{"compound": "ordered ZnGe0.25Si0.75As2", "space_group": "P-4", "method": "MACE-MPA-0+D3(BJ) (machine-learned potential)", "formation energy per atom [eV atom⁻¹]": -0.15}